| Formula | Symmetry | System | Method | ⁶⁹Ga quadrupolar coupling constant CQ [MHz] | EFG asymmetry parameter η | ∫(ρ↑ − ρ↓) dV over the atom's Voronoi cell [electrons] | Spin-up minus spin-down s occupation in the atom's PAW sphere [electrons] | l = 1 component of the spin population in the atom's PAW sphere [electrons] | d-orbital spin population in the atom's PAW sphere [electrons] |
|---|---|---|---|---|---|---|---|---|---|
| wurtzite GaN | P63mc | Li_Ga-Al_Ga complex, charge -1, spin 1/2, about C1 symmetry, nucleus: Ga with 4 N at 1.93 to 1.96 Å, 1.94 Å from the atom with the most spin, the lower in isotropic coupling's size of 2 such | HSE | 15.4 | 0.35 | -0.006 | -0.005 | -0.011 | 0.008 |